Calculated properties

| Crystal | Symmetry | System | Functional | Remark | Result |
|---|---|---|---|---|---|
| GaInO4Zn | P2/m | Si-vacancy pair (Si_Ga–Vac_Ga), ordered cation arrangement, net magnetization 1 μB (q = +1), 0 μB (q = 0) | DD-r2SCAN + one-dimensional multiphonon theory with HSE06 coupling | one charge is never the lowest (negative U); from an extrapolated curve; such values missed their lab check badly, and real capture can be far faster | direct multiphonon capture cross-section at 300 K (hole capture at charge 0) 2e-16 cm² |
| aqueous cleavage of the Ge-N bond of Ge(OH)3-NHGeH3 (a cluster model of germanium oxynitride) by H2O2 (keeping its O-O bond) | - | microsolvated by 3 extra waters, 1 mol/L etchant, associative route | LC-ωPBE-D3(BJ)/SMD//B3LYP-D4 | this method missed its lab check; the change with temperature is unreliable | log10 of the Eyring rate per bond in s⁻¹ (80 °C, 1 mol/L of etchant) 3.1 |
| stibnite Sb2S3 | Pnma | interstitial K, with the pure elements as reservoirs | HSE06 hybrid DFT | a lower state may be missing; not checked against measurements | formation energy with Fermi level in mid gap -0.81 eV; most stable charge with Fermi level in mid gap 1 e; formation energy with Fermi level at valence band top (charge +1) -1.73 eV |
| clean Al(111) | - | ordered monolayer of the amine C4H11N (R-NH2 → RNH2*, R = butyl) | r2SCAN+rVV10 on rev-vdW-DF2 geometries | this kind of calculation missed its lab check | packing density with the lowest energy per molecule (out of 3.63, 4.15 and 4.84) 3.63 molecules/nm² |
| surface step Ru(p-cymene)(1,3-chd)* → Ru(cyclo[C(C(CH3)2)CHCHC(CH3)CHCH])(1,3-chd)* + H* on CO-precovered Ru(0001) (5.7 CO nm⁻²) | - | 1.59 nm² cell, chd: 1,3-cyclohexadiene, cymene: p-cymene | rev-vdW-DF2 | this method missed its lab check on clean surfaces' barriers; any barrier to entering the layer is left out | energy of the transition state relative to the gas-phase reactant -1.63 eV |
| CH3 adsorbed at Co/Si-terminated CoSi(100) with 0.6 nm⁻² of pre-adsorbed iPr-dad | - | 1.56 nm² cell, iPr-dad: 1,4-diisopropyl-1,4-diazabutadiene | rev-vdW-DF2 | - | net Bader charge on the adsorbate -0.66 e; work function change on adsorption -0.09 eV; highest harmonic wavenumber of the adsorbate 3026 cm-1 |
| NbSi2 | P6_222 | V_Si–O complex, oxygen with 1 Si in its first coordination shell | PBEsol on rescaled r2SCAN geometries | not checked against measurements | binding energy of interstitial O to the vacancy (positive if they attract, without zero-point energy) 1.71 eV; binding energy of interstitial O to the vacancy (positive if they attract, with zero-point energy from r2SCAN) 1.72 eV |
| O2Ti | I4_1/amd | cleavage fracture on (001) planes, anatase structure, cleaved between atomic planes 1.58 Å apart, O-terminated on both faces | r2SCAN meta-GGA | - | density of broken bonds 14.0 per nm²; longitudinal elastic stiffness along the plane's normal 210 GPa |